First-principles data

Task: estimate the M11 result for Ag₂CdSnTe₄ [I4̄2m].
Answer: calculated band gap 4.51 eV

Task: estimate the r2SCAN result for GdNbO₄ [C2/c] (uniaxial strain ε = -1% along [010]) (remark: doubtful).
Answer: mean electron effective mass 1.25 m_e

Q: What does r2SCAN give for MnPd2In [Fm-3m] (+3% biaxial strain in the (001) plane, other dimensions held)?
A: The net magnetic moment is 1.12 μB/atom.

Task: estimate the HSE06 result for Rb2K2ZnP2 [R-3m] (+2.4% uniaxial strain along [1-100]).
Answer: lattice constant c 26.04 Å, density 2.398 g/cm³, mean distance to the nearest neighbour 2.861 Å, shortest distance from Zn to its first shell of neighbours 2.216 Å, longest distance from Zn to its first shell of neighbours 2.216 Å and mean transverse strain -0.535 %

Task: estimate the HISS+SOC result for Ni₃PdInBi [P6̄m2].
Answer: density of states within about 0.2 eV of the Fermi level 0.419 states/eV per atom

Task: estimate the PBEsol result for FrLiHgSe₂ [I4̄m2].
Answer: bulk modulus 25 GPa

Task: estimate the HSE06+D3 result for Sn₂PtS₃Se₃ [P3m1] (+0.8% (0001) biaxial strain).
Answer: volume 23.4 Å³/atom

Q: What does PBEsol give for V₃NbNi₂ [P4/mmm]?
A: The density of states within about 0.2 eV of the Fermi level is 1.410 states/eV per atom, the shear modulus (Hill average) is 38.61 GPa, the Young's modulus (Hill average) is 108.9 GPa, the elastic constant C11 is 239.7 GPa, the elastic constant C12 is 225.3 GPa and the elastic constant C13 is 141.6 GPa.

Task: estimate the r2SCAN+SOC result for Sc4IrCu2Zn [R-3m] (remark: doubtful: it includes the strain energy of another functional's geometry).
Answer: formation energy -0.56 eV/atom

Q: What does PBEsol give for Cu3Al5 [C2/m] (at 16 GPa)?
A: The volume is 12.6 Å³/atom.

Q: What does PBEsol give for Ti2Pd2GaSb [Ama2] (at 5 GPa)?
A: The hole mass (harmonic mean over directions) is 1.020 m_e.

Task: estimate the PBEsol result for Sn4C5 [C2/m].
Answer: volume 14.6 Å³/atom

Q: What does PBEsol give for ilmenite-type NiTiO₃ (remark: doubtful)?
A: The hole mass (harmonic mean over directions) is 3.455 m_e.

Task: estimate the PBEsol result for Fe2Si [P-3m1] (spins ferromagnetic).
Answer: net magnetic moment 0.67 μB/atom

Task: estimate the evGW@r2SCAN result for β-quartz SiO₂ (+2.4% [0001] uniaxial strain, lateral dimensions fixed).
Answer: calculated band gap 9.63 eV
Experiment gives unstrained SiO2 (amorphous, fused silica) a band gap of 9.0 eV (298 K).

Q: What does r2SCAN give for Mo₂NiCo [P4/mmm] (remark: doubtful)?
A: The volume is 12.8 Å³/atom.

Q: What does TASK give for Mn₄VFeSn₂N₂ [I4/mmm] (at the lattice parameters of Mn₄VFeGe₂N₂) (remark: doubtful)?
A: The calculated band gap is 0.00 eV.

Q: What does PET-OMAD-S+D3(BJ) (machine-learned potential) give for B₅PAs₂Sb₂ [I4̄m2]?
A: The lowest optical phonon at the zone centre (negative if imaginary) is 93.33 cm⁻¹.

Task: estimate the PET-OMat-S+D3(BJ) (machine-learned potential) result for Cd₃Mg₃S₂Te₄ [Pm].
Answer: volume 30.1 Å³/atom

Q: What does PBEsol give for Cs₂Li₂ZrSe₄ [C222]?
A: The bulk modulus is 17 GPa.

Task: estimate the PBEsol result for Ru₈Si [I4/mmm] (+2.4% [110] uniaxial strain, lateral dimensions fixed).
Answer: density of states within about 0.2 eV of the Fermi level 0.948 states/eV per atom, energy relative to the unstrained cell 11.01 meV/atom and uniaxial stress, positive in tension 10.64 GPa

Q: What does SevenNet-l3i5 (machine-learned potential) give for CaIrRhO₆ [P3̄1m]?
A: The shear modulus (Hill average) is 33.17 GPa, the Young's modulus (Hill average) is 87.86 GPa, the elastic constant C11 is 166.0 GPa, the elastic constant C12 is 89.09 GPa, the elastic constant C13 is 56.00 GPa and the elastic constant C33 is 84.00 GPa.

Q: What does rMS-RPBEl give for MgCdS₂ [P3m1]?
A: The hole mass (harmonic mean over directions) is 0.580 m_e.

Task: estimate the PBEsol result for CsRbPdSe₂ [C2/m] (C2/m configuration, 71% heteroatomic pairs).
Answer: volume 30.0 Å³/atom